Calculated properties

compound & space group & case & method & remark & result \\
\hline
orthorhombic intermetallic NbWMo₆ & Pmmm & under uniaxial strain of +3.6% in the [100] direction & GGA-PBE & - & N(E) within ~0.2 eV of EF 0.548 states/eV per atom; strain energy per atom 22.48 meV/atom; uniaxial stress σ (positive in tension) 12.40 GPa \\
trigonal AlGa₅As₅Sb & P3m1 & - & GGA-PBEsol & - & volume per atom 24 A^3/atom \\
hexagonal Cr₂CGe & P6₃/mmc & keeping the Ti₂CGe lattice & GGA-PBE & - & magnetic moment 0.6 μB per atom \\
tetragonal strontium titanium lead oxide Sr₂TiPbO₆ & P4/mmm & - & GGA-PBEsol & doubtful & directional harmonic mean hole mass ⟨1/mh*⟩⁻¹ 0.529 m_0 \\
cubic intermetallic LiNi₂Sn & Fm-3m & under biaxial strain of +1% in the (110) plane & r2SCAN meta-GGA & - & N(E) within ~0.2 eV of EF 0.607 states/eV per atom; avg. Fermi velocity vF 5.380 10⁵ m/s; strain energy per atom 1.747 meV/atom; avg. in-plane stress (+ = tension) 2.065 GPa \\
monoclinic yttrium scandium tantalum oxide YScTa₂O₈ & C2 & under biaxial strain of +1% in the (001) plane & MACE-MPA-0 (machine-learned potential) & - & volume per atom 12 A^3/atom \\
Ga4SbAs3 & P-43m & on the lattice of In4SbAs3 & PBEsol+D3(BJ) & - & aggregate compressional wave velocity VP 3.640 km/s; isotropic aggregate VS 2.518 km/s; Debye temperature ΘD from the average sound velocity 265.8 K \\
monoclinic SnSi₃C₂Ge₂ & Cm & - & GGA-PBEsol & - & shortest C–neighbor distance in the first coordination shell 1.872 Å; longest C bond length in the first coordination shell 2.224 Å \\
hexagonal carborundum (SiC) & P-6m2 & - & PW91 & - & N(E) within ~0.2 eV of EF 0.295 states/eV per atom; avg. Fermi velocity vF 10.71 10⁵ m/s; energy relative to the P63mc phase 1338 meV/atom \\
AuAgMg2 & Pmm2 & on the lattice of AuAgCd2 & optB88-vdW & - & density of states at the Fermi level 0.282 states/eV per atom; avg. Fermi velocity vF 12.64 10⁵ m/s \\
monoclinic intermetallic Ru₃Co₂Al₅ & P2/m & - & SevenNet-0 (machine-learned potential) & - & bulk modulus B 184 GPa \\
tetragonal europium lead titanium oxide EuPbTi₂O₆ & P4/mmm & - & GGA-PBEsol & - & density 7.712 g/cm3; mean nearest-neighbor separation 2.102 Å; unit-cell parameter a 3.898 Å; unit-cell edge length c 7.806 Å; average distance from the Pb site to its 12 nearest neighbors 2.798 Å \\
tetragonal palladium monoselenide (PdSe) & P4₂/m & - & DFT-LDA & - & N(E) within ~0.4 eV of EF 0.226 states/eV per atom \\
tetragonal SnMn₆GeC₂ & P4/mmm & under biaxial strain of -1.5% in the (001) plane & GGA-PBEsol & - & unit-cell parameter a 3.736 Å; unit-cell edge length c 7.648 Å; density 8.477 g/cm3; mean nearest-neighbor separation 2.030 Å; shortest Mn–neighbor distance in the first coordination shell 1.870 Å; longest Mn bond length in the first coordination shell 1.912 Å \\
Al4As3Sb & R3m & at 2 GPa & GFN1-xTB (tight binding) & without LO-TO splitting & ω_max(Γ) 425 cm^-1 \\
tetragonal indium gallium aluminum antimonide In₂GaAlSb₄ & P-4m2 & - & r2SCAN meta-GGA & - & me* 0.03 m_0 \\
trigonal Al₂YBN₄ & P3m1 & - & DFT-LDA & - & directional harmonic mean hole mass ⟨1/mh*⟩⁻¹ 0.656 m_0 \\
orthorhombic copper aluminum fluoride CuAlF₄ & Cmmm & - & SevenNet-l3i5 (machine-learned potential) & - & volume per atom 13 A^3/atom \\
trigonal cadmium mercury zinc telluride CdHgZnTe₃ & P3m1 & under biaxial strain of -2.4% in the (0001) plane & PET-MAD-S 1.6 (machine-learned potential) & - & volume per atom 32 A^3/atom \\
Cd2Sn2S3Te & Pmmm & - & MS2 & - & theoretical VBM–CBM gap 0.0 eV \\
monoclinic indium scandium aluminum nitride In₂ScAlN₄ & Cm & under uniaxial strain of -2% in the [100] direction & r2SCAN+rVV10 & - & me* 0.21 m_0 \\
SnPt3SSe7 & P3m1 & - & PET-OMat-S (machine-learned potential) & doubtful: it includes the strain energy of another functional's geometry & formation enthalpy -0.4 eV per atom \\
tetragonal Pb₃S₂Se & I4/mmm & - & r2SCAN meta-GGA & - & theoretical minimum direct band gap 0.638 eV \\
MgCd3O4 & P-43m & - & GGA-PBEsol & doubtful: it includes the strain energy of another functional's geometry & formation enthalpy -1.4 eV per atom \\